First-principles data

| Crystal | Symmetry | Theory | Result |
|---|---|---|---|
| La2Pd6SiB | R-3m | DFT-r2SCAN | mean net atomic charge of La from Bader analysis 1.63 e; mean net atomic charge of Pd from Bader analysis -0.58 e; mean net atomic charge of Si from Bader analysis 0.11 e; mean net atomic charge of B from Bader analysis 0.10 e |
| SrLa2In3 | P4/mmm | DFT-r2SCAN | mean net atomic charge of Sr from Bader analysis 1.28 e; mean net atomic charge of La from Bader analysis 1.20 e; mean net atomic charge of In from Bader analysis -1.23 e |